When an isolated pair of neutral Mn and Ru atoms (lowest electronic state found, spin-unrestricted) is calculated with scalar-relativistic ωB97M-V (remark: unlike r2SCAN's), the net number of unpaired spins (1.3 Å apart) is 1 and the net number of unpaired spins (1.6 Å apart) is 1.

We ran r²SCAN+rVV10 on the reaction NH2* + Hacac → acac* + NH3 (Hacac = acetylacetone (enol)) on amorphous Si3N4 with 4.3 NH2 and 4.3 NH per nm² (1.16 nm² cell) (remark: this method missed its lab check on barriers; a higher saddle may lie on the way; its edge-sharing tetrahedra may be unusually reactive; one patch of a glass that a learned potential made; the slab has a lower form) and found that its activation barrier (from the adsorbed state) is 0.81 eV and its transition-state energy (relative to the separated reactants) is 0.10 eV.

We ran HSE06 on r²SCAN geometries on an In atom (with a share of the trapped electrons; neighbours O at 2.13, 2.29 and 2.50 Å; nearest metal Zn at 3.02 Å; 3.78 Å from the defect) at interstitial H (charge -1; as a hydroxyl; nearest metals Zn at 2.5 Å, In at 2.7 Å, In at 2.9 Å, Zn at 3.0 Å and In at 3.4 Å) in low-density a-InGaZnO<sub>4</sub> (ρ = 5.24 g/cm³) (remark: such values missed their lab check, which had only other elements; a learned potential made the glass; the structure isn't a minimum in HSE06; it may ionize in a larger cell; metals trap two of the electrons, and in HSE06 such forms are almost never as stable as charge +1) and found that its quadrupole coupling C_Q of ¹¹⁵In is -393 MHz and its field-gradient asymmetry η is 0.51.

When one O atom on free-standing graphene with a single C vacancy is calculated with r²SCAN+rVV10 (remark: r2SCAN+rVV10 missed the one such barrier measured; the top is no saddle, but the path's highest minimum; only between two bound sites, not for getting free; leaving the opening costs more), the barrier to pass through the sheet from where it lands is 0.00 eV.

We ran CCSD(T)//ωB97X-D3(BJ) on gaseous SnCl(NMe2) (name: chloro(dimethylamido)tin) (remark: not checked against measurements) and found that its vertical ionization energy is 8.57 eV, its vertical electron affinity is 0.50 eV, its adiabatic electron affinity is 0.84 eV and its anion vertical detachment energy is 1.48 eV.

When cerium-doped SnO<sub>2</sub> (space group P42/mnm) with 6.25% of the tin substituted (1.7×10²¹ dopant atoms/cm³) (regularly spaced neutral dopants, constrained to the pristine r2SCAN cell, no SO coupling) is calculated with r²SCAN (remark: not checked against measurements), the mean energy of the Ce f level in the conduction band (above the valence band edge) is 2.83 eV, the bottom of the Ce f level in the conduction band (above the valence band edge) is 2.43 eV, the top of the Ce f level in the conduction band (above the valence band edge) is 3.41 eV, the filling of the Ce f level in the conduction band is 0.0 % and the share on Ce of the Ce f level in the conduction band is 93 %.

We ran harmonic transition-state theory on rev-vdW-DF2 on HCN* → CN* + H* on the Mo/N-terminated β-Mo<sub>2</sub>N(001) surface (remark: this method missed its lab check on barriers) and found that its log10 of the forward rate constant in s⁻¹ (200 °C) is 11.0, its log10 of the forward rate constant in s⁻¹ (300 °C) is 11.3, its log10 of the forward rate constant in s⁻¹ (400 °C) is 11.6, its log10 of the backward rate constant in s⁻¹ (300 °C, per site at unit coverages) is 8.1 and its log10 of the reaction probability per collision from the gas (300 °C) is 0.0.

When the W(110) surface reaction H* + ZnF* → HF* + Zn* is calculated with harmonic transition-state theory on optB88-vdW//rev-vdW-DF2 (remark: the same calculation in rev-vdW-DF2 missed its lab check on barriers; the saddle is only one stage's, and another may be higher; DFT didn't follow the whole path), the log10 of the forward rate constant in s⁻¹ (200 °C, per site at unit coverages) is -2.1, the log10 of the forward rate constant in s⁻¹ (300 °C, per site at unit coverages) is 0.6, the log10 of the forward rate constant in s⁻¹ (400 °C, per site at unit coverages) is 2.6 and the log10 of the backward rate constant in s⁻¹ (300 °C, per site at unit coverages) is 12.1.

When the reaction O-MoCl4* + AlEt3 → O-MoEtCl3* + AlEt2Cl (ligand swap with a co-reactant; following O-H* + MoCl5 → O-MoCl4* + HCl; the grafted Mo is bonded to one O of the surface) on α-cristobalite SiO2(101) with 4.9 single silanols per nm² (1.63 nm² cell) is calculated with HSE06-D3(BJ)//r²SCAN+rVV10 (remark: not checked against measurements; no saddle was found; the barrier from the intact adsorbed state is unknown), the overall barrier (largest rise from any state to a later one, desorption included) is 1.32 eV.

When the gas-phase protolysis TaI5 + HCOOH → Ta(HCOO)I4 + HI is calculated with ωB97M-V on a saddle from the learned potential OrbMol-v2 (remark: not checked against measurements; DFT didn't confirm this saddle), the transition-state electronic energy relative to the separated reactants (singlet path) is -21.4 kJ/mol.

We ran HSE on Co on Ge's site in zinc-blende GeSi in F-43m and found that its distance from the Co atom to its nearest neighbour, Si (charge 0) is 2.33 Å, its displacement of the Co atom from the lattice site (charge 0) is 0.01 Å, its distance from the Co atom to its nearest neighbour, Si (charge -1) is 2.30 Å, its displacement of the Co atom from the lattice site (charge -1) is 0.02 Å, its distance from the Co atom to its nearest neighbour, Si (charge -2) is 2.29 Å and its displacement of the Co atom from the lattice site (charge -2) is 0.05 Å.

When formation of the AlBr<sub>3</sub>⁻ product ion from gas-phase AlBr<sub>3</sub>(CO)⁻ by CO loss is calculated with ωB97M-V//ωB97X-D3(BJ) (remark: not checked against measurements), the dissociation energy at 0 K is 0.66 eV.

We ran r²SCAN on a Ga atom (bonded to 5 O; to 4 O without the defect; 2.48 Å from the defect) at interstitial H (charge +1; as a hydroxyl; nearest metals Ga at 2.4 Å, Ga at 2.5 Å, Zn at 2.8 Å, Zn at 2.9 Å and Zn at 3.3 Å) in amorphous gallium-zinc oxide (2:1 Ga:Zn) (remark: such values missed their lab check; a learned potential made the glass; includes a lasting rearrangement of the glass) and found that its quadrupole coupling C_Q of ⁷¹Ga is -23.5 MHz and its field-gradient asymmetry η is 0.67.

We ran r²SCAN-D4//PBE0-D3(BJ) on the gas-phase reaction CoCp(CO)(PH3) → CoCp(CO) + PH3 (remark: this method missed its lab check) and found that its bond dissociation enthalpy at 298 K is 126.7 kJ/mol.

We ran binary-encounter-Bethe (BEB) theory on Hartree-Fock orbitals with an ωB97M-V threshold on gaseous Zr(NH2)4 (name: tetraamidozirconium) (remark: not checked against measurements; Hartree-Fock's electronic state may differ from DFT's) and found that its total electron-impact ionization cross section at 10 eV is 0.306 Å², its total electron-impact ionization cross section at 12 eV is 1.22 Å², its total electron-impact ionization cross section at 15 eV is 2.86 Å², its total electron-impact ionization cross section at 20 eV is 6.06 Å², its total electron-impact ionization cross section at 30 eV is 10.5 Å² and its total electron-impact ionization cross section at 50 eV is 14.2 Å².

We ran r²SCAN on B at the Σ5 (001) twist grain boundary in fcc Rh (one solute atom per 0.72 nm²) (remark: this method missed its lab check) and found that its segregation energy from an interstitial site in bulk Rh (negative if bound) (most stable site) is -0.96 eV.

We ran PBE0-D3(BJ)//ωB97X-D3(BJ) on the gas-phase ion-pair formation e⁻ + Ru(EtCp)Et(CO)2 → RuEt(CO)2⁺ + EtCp⁻ + e⁻ (remark: not checked against measurements) and found that its thermochemical threshold energy at 0 K is 9.07 eV.

When the reaction Si-O + NH3 → Si-NH2 + H-O of one molecule with one Si-O bond in borophosphosilicate glass with three B and two P to 14 Si (modelled as Si28B6P4O75) (at one 1.61 Å bond picked as typical, with the attacked Si bonded to 4 O, and the leaving O to 2 Si at an angle of 139° to the bond) is calculated with rev-vdW-DF2 on r²SCAN+rVV10 geometries (remark: barely checked against measurements; the glass is a bond-switching model; probably about 0.2 eV too low, to judge by coupled cluster on molecules; a higher saddle may lie on the way), the transition-state energy (relative to the free gas and the empty glass) is 1.34 eV and the activation barrier (from the molecule's lowest state beside the bond) is 1.80 eV.

When SiCl<sub>3</sub>N(C(CH<sub>3</sub>)(NCH<sub>3</sub>))(CH<sub>3</sub>) on Si-terminated NiSi<sub>2</sub>(111) is calculated with rev-vdW-DF2 (remark: a lower, chelated state may have been missed), the zero-point energy change on adsorption is 0.04 eV, the net Bader charge on the adsorbate is -0.14 e, the work function change on adsorption (one adsorbate per 1.54 nm²) is -1.03 eV and the highest harmonic wavenumber of the adsorbate is 3058 cm-1.

When Zn,O-codoped wurtzite Al<sub>0.75</sub>Sc<sub>0.25</sub>N with 2.08% of the cation sites occupied by Zn and 2.08% of the anion sites by O (zero stress, one Al<sub>35</sub>Sc<sub>12</sub>ZnN<sub>47</sub>O special quasirandom structure (SQS)) is calculated with DFT-LDA, the static permittivity perpendicular to c (at fixed strain) is 9.47 and the static permittivity along c (at fixed strain) is 12.53.

When the gas-phase dissociative electron attachment e⁻ + HiPr-amd → iPr-amd + H⁻ (parent molecule: N,N'-diisopropylacetamidine) is calculated with r²SCAN-D4//ωB97X-D3(BJ) (remark: not checked against measurements), the thermochemical threshold energy at 0 K is 3.17 eV.

We ran PBE0-D3(BJ)//ωB97X-D3(BJ) on the gas-phase dissociation Co(CO)2(NO)(NCMe) → Co(CO)2(NCMe) + NO (NCMe: acetonitrile) (remark: not checked against measurements) and found that its bond dissociation energy at 0 K is 1.84 eV.

When a Si dangling bond (backed by three Si) near the interface of HfO2/nitrided SiO2 on Si(001) (0.5 Å into the silicon from its lower (001) interface with SiO<sub>2</sub> (interface 4)) is calculated with HSE (remark: one site in one model; this method failed its lab check), the vertical level above valence band of Si (charge 0 to -1) is 1.17 eV, the relaxation energy after the vertical transition (charge 0 to -1) is 0.25 eV, the vertical level above valence band of Si (charge -1 to 0) is 0.55 eV, the relaxation energy after the vertical transition (charge -1 to 0) is 0.37 eV and the mass-weighted displacement ΔQ between the charge states (0/-1) is 2.6 amu^½ Å.

We ran HSE06 ΔSCF on r²SCAN+rVV10 geometries on a C atom (bonded to 3 H, and to Al of the surface) of intact adsorbed AlMe3 on amorphous Al2O3 with 7.2 F per nm² (coverage 0.90 per nm²) (remark: not checked against measurements; one small patch, and a learned potential made the glass; the surface is metastable, as it has a lower form; partly dissociated, with a bond stretched by over 18%; at best metastable, as a reacted form is lower; a bond of the surface opens) and found that its core-level C 1s binding-energy shift (relative to C bonded to 3 H and Al in gaseous AlMe3) is 1.13 eV.

When fluorine interstitial (F_i) in amorphous In-Zn oxide with In:Zn = 1:3 (site where it relaxes to a fluoride ion in charge state -1, F coordinated to two Zn atoms at 2.03 and 2.07 Å, E<sub>F</sub> at the CBM, relative to ½F<sub>2</sub>) is calculated with r²SCAN (remark: a learned potential made the glass; not checked against measurements; one site in one model), the formation energy (charge -1) is -2.72 eV.

When monolayer penta-PdSe<sub>2</sub> (free-standing) containing Cu_Pd is calculated with HSE (remark: such sites, shapes and spins missed their lab check), the net spin moment (charge +1) is 0.0 μB, the distance from the Cu atom to its nearest neighbour, Se (charge +1) is 2.38 Å, the Bader charge of the Cu atom (charge +1) is 0.49 e, the net spin moment (charge 0) is 1 μB, the distance from the Cu atom to its nearest neighbour, Se (charge 0) is 2.43 Å and the Bader charge of the Cu atom (charge 0) is 0.54 e.

When the nearest metal to an H on metal at interstitial H (charge -1) in amorphous In-Ga-Zn-O (In:Ga:Zn = 1:1:2) is calculated with r²SCAN (remark: such values missed their lab check; a learned potential made the glass; some sites include a lasting rearrangement of the glass; most sites probably have a lower form), the size of the quadrupole coupling C_Q of ⁷¹Ga (mean over 5 sites where that is Ga) is 17.1 MHz, the size of the quadrupole coupling C_Q of ⁷¹Ga (lowest of 5 sites where that is Ga) is 16.0 MHz, the size of the quadrupole coupling C_Q of ⁷¹Ga (highest of 5 sites where that is Ga) is 19.6 MHz and the scatter (1σ) of the size of the quadrupole coupling C_Q of ⁷¹Ga (over 5 sites where that is Ga) is 1.5 MHz.

We ran r²SCAN+rVV10//rev-vdW-DF2 on the reaction CNC(CH3)NC* + O* → CNC(CH2)NC* + OH* on Co(0001) (remark: not checked against measurements) and found that its reaction energy (each species adsorbed separately) is 0.73 eV.

We ran HISS on a substitutional Te impurity at the O site (Te<sub>O</sub>) in m-ZrO<sub>2</sub> (O site with 4 Zr ligands, mean bond length 2.21 Å, net spin moment 1 μB when the charge is +5 and 0 μB when it is +4, metastable geometry at charge +5) (remark: it has rearranged away from the named sites; one charge is never the lowest (negative U); an unsure charge correction; the host also self-traps holes; such barriers missed their lab check, and real ones can be far lower) and found that its classical capture barrier from the configuration-coordinate curves (hole capture at charge +4) is 0.03 eV and its Marcus capture barrier (hole capture at charge +4) is 0.01 eV.

We ran r²SCAN+rVV10 on initially bare Si(100), with buckled dimers (p(2×2)), after adsorbing 0.8 HCl per nm² (1.18 nm² cell) and found that its number of broken back bonds in the cell is 0.0.

When the vapor-phase conversion of NiCl<sub>2</sub> into Ni(SiH<sub>3</sub>)<sub>2</sub>Cl<sub>2</sub> via Si<sub>2</sub>H<sub>6</sub> oxidative addition is calculated with r²SCAN-D4//ωB97X-D3(BJ) (remark: the same calculation in ωB97M-V missed its lab check on transition metals' reaction enthalpies), the reaction enthalpy at 298 K is -65.9 kJ/mol.

When the H interstitial (H<sub>i</sub>) in zinc-blende InP (charge +1, C3v symmetry, local vibrational mode: the 4th highest of 4 found about its light atoms, mostly of atoms other than the defect's H, in a phonon gap) is calculated with r²SCAN (remark: its lab check passed, but had no case like this; further local modes may be missing), the isotope shift of the harmonic wavenumber (D in place of the defect's H) is -2.6 cm-1 and the harmonic H/D wavenumber ratio (D in place of the defect's H) is 1.011.